First-principles data

5-layer stack of BN in Ab Bc Ca Bc Ab stacking, sites labeled bottom to top, uppercase for anions and lowercase for cations by optB86b-vdW (remark: not checked against measurements) → mean electrostatic potential at layer 2's atoms minus layer 1's (from the bottom) 163.2 mV, mean electrostatic potential at layer 3's atoms minus layer 2's (from the bottom) 140.9 mV, mean electrostatic potential at layer 4's atoms minus layer 3's (from the bottom) -140.9 mV, mean electrostatic potential at layer 5's atoms minus layer 4's (from the bottom) -163.2 mV